Calculated properties

r2SCAN predicts that CuF6Zn [R-3] has a mean phonon frequency of 277 cm⁻¹, a θD (from mean phonon frequency) of 532 K, a largest phonon band gap of 0 cm⁻¹, a vibrational zero-point energy of 51.5 meV per atom and a specific heat cv at 298 K of 0.694 J/g·K.
r2SCAN gives CDy2N2O2 [P-3m1] a lattice vibrational free energy at 50 K of 84 meV per atom, a lattice vibrational free energy at 100 K of 82 meV per atom, a lattice vibrational free energy at 200 K of 73 meV per atom, a lattice vibrational free energy at 298 K of 56 meV per atom, a lattice vibrational free energy at 600 K of -30 meV per atom and a lattice vibrational free energy at 1000 K of -196 meV per atom.
r2SCAN gives AsO5V [Pnma] (remark: has imaginary modes) a high-frequency dielectric constant of 4.14, a refractive index (RI) of 2.04, a birefringence of 0.185, a reflectivity below the band gap of 0.116, an electronic polarizability αe of 11.1 Å³ per formula unit and a highest infrared-active longitudinal optical mode frequency of 1085 cm⁻¹.
HSE06 predicts that the Te 3d5/2 core level of rhombohedral Sb2Te3 [R-3m] has an EB measured from E_VBM of 569.46 eV.
r2SCAN gives Ba3Al2Ge2 [Immm] a superconducting Tc for a Coulomb pseudopotential of 0.10 of 0.23 K and a superconducting Tc for a Coulomb pseudopotential of 0.16 of 0.00 K.
HSE06 + spin-orbit coupling predicts that AlBa3P3 [Cmce] has an electrical conductivity per relaxation time σ/τ of the undoped material at 900 K of 0.0022 ×10¹⁸ per Ω m s.
PBEsol gives Al8Fe4La [I4/mmm] a bulk resistivity at room temperature of 56.0 micro-ohm cm.
r2SCAN predicts that B4Ga3LaO12 [R32] has a phonon cutoff frequency of 1446 cm⁻¹, a maximum longitudinal phonon frequency at the Gamma point of 1446 cm⁻¹, a mean phonon frequency of 533 cm⁻¹, a θD (from mean phonon frequency) of 1023 K, a largest phonon band gap of 165 cm⁻¹ and a vibrational zero-point energy of 99.1 meV per atom.
r2SCAN+rVV10 predicts that Bi3I7Se [P3m1] has a V/N of 40.4 Å³/atom.
r2SCAN + spin-orbit coupling predicts that holes in O7P2Ti [Pa-3] (remark: The holes are so heavy that they may hop rather than move in bands, which the calculation assumes) has a Seebeck coefficient S at T = 900 K and doping concentration 1e+18 cm⁻³ of 872 μV K⁻¹, a Seebeck coefficient S at T = 900 K and doping concentration 1e+19 cm⁻³ of 674 μV K⁻¹, a Seebeck coefficient S at T = 900 K and doping concentration 1e+20 cm⁻³ of 476 μV K⁻¹ and a Seebeck coefficient S at T = 900 K and doping concentration 1e+21 cm⁻³ of 277 μV K⁻¹.
HSE06 + spin-orbit coupling predicts that holes in C2N4SrZn [Cmcm] has a largest ratio of power factor to scattering time at room temperature of 8.2 ×10¹⁰ W/(m K² s), a largest ratio of power factor to scattering time at 600 K of 22 ×10¹⁰ W/(m K² s) and a largest ratio of power factor to scattering time at 900 K of 34 ×10¹⁰ W/(m K² s).
r2SCAN+rVV10 gives AsCdPSn [Cc] (calculated at 300 K) a lattice thermal conductivity along the a axis of 10 W/(m·K), a LTC along the b-axis of 9.9 W/(m·K) and a c-axis lattice thermal conductivity of 11 W/(m·K).
r2SCAN+U and HSE06 gives CrCuO12V4 [C2] (remark: signs depend on the cell's orientation) a piezoelectric constant d14 of -2.1 pC/N, a piezoelectric constant d16 of -0.3 pC/N, a piezoelectric constant d21 of -2.7 pC/N, a piezoelectric constant d22 of 2.6 pC/N, a piezoelectric constant d23 of 0.4 pC/N and a piezoelectric constant d25 of -1.2 pC/N.
r2SCAN + spin-orbit coupling gives electrons in WO3 [Pm-3m] (remark: The undoped crystal's own electrons and holes change the coefficient by 10 μV/K or more up to 10¹⁹ per cm³ at 900 K, and the second set's often at heavier doping and lower temperature too. Those values hang on the gap, and on giving electrons and holes the same relaxation time. r2SCAN usually makes a gap too narrow. HSE06 gives these bands a gap of 1.51 eV) a maximum S²σ/τ at room temperature for abs(S) ≥ 100 μV/K of 18 ×10¹⁰ W/(m K² s).
HSE06 + spin-orbit coupling gives holes in B2C2Lu [P4/mbm] a Seebeck coefficient S at T = 900 K and doping concentration 1e+18 cm⁻³ of -10 μV K⁻¹, a Seebeck coefficient S at T = 900 K and doping concentration 1e+19 cm⁻³ of -10 μV K⁻¹, a Seebeck coefficient S at T = 900 K and doping concentration 1e+20 cm⁻³ of -10 μV K⁻¹ and a Seebeck coefficient S at T = 900 K and doping concentration 1e+21 cm⁻³ of -8 μV K⁻¹.
r2SCAN+rVV10 gives Ba5Se4Te [Immm] (calculated at 300 K) a phonon thermal conductivity in the a direction inside one 100 nm grain of 3.6 W/(m·K), an intragranular κ_lat along the b axis (grain size 100 nm) of 3.5 W/(m·K) and a phonon thermal conductivity in the c direction inside one 100 nm grain of 2.6 W/(m·K).